Q: What does one-shot HSE06 on r2SCAN+rVV10 orbitals and geometries give for a vacuum-separated ZrO2 (100) slab containing 6 cation planes and constructed from the non-centrosymmetric orthorhombic structure (space group Pca2_1) (clean slab with relaxed in-plane lattice vectors, areas from the initial (as-cut) cell, polar axis along [001]) (remark: not checked against measurements; the film left that phase as it relaxed, and what it became depends on the search; the k-mesh can miss a band edge)?
A: The ionisation potential averaged over the two faces is 9.09 eV, the electron affinity referenced to the mean vacuum level of the two surfaces is 3.42 eV and the computed electronic band gap (counting any surface states) is 5.67 eV.

Task: estimate the one-shot HSE06 on r2SCAN+rVV10 orbitals and geometries result for a free-standing (100) film of 6 cation layers cut from polar orthorhombic (Pca21) HfO2 (polar axis c, with 1 × (O added as a peroxide) on each face per 25 Å² cell) (remark: not checked against measurements; the k-mesh can miss a band edge).
Answer: ionisation potential averaged over the two faces 8.33 eV, electron affinity referenced to the mean vacuum level of the two surfaces 2.34 eV and computed electronic band gap (counting any surface states) 5.99 eV

Task: estimate the r2SCAN+rVV10 result for a free-standing (001) film of 7 cation layers cut from tetragonal (P42/nmc) Hf0.5Zr0.5O2 (indexed on a 3.6 × 3.6 × 5.2 Å cell, Hf and Zr in alternate planes, bare) (remark: not checked against measurements; the k-mesh can miss a band edge).
Answer: ionisation potential averaged over the two faces 7.61 eV, electron affinity referenced to the mean vacuum level of the two surfaces 3.55 eV and computed electronic band gap (counting any surface states) 4.06 eV